DFT results

compound & space group & method & work function [eV] \\
\hline
(2 1 1)-oriented Ru$_2$MoAl surface & Fm-3m & r²SCAN & 4.24 \\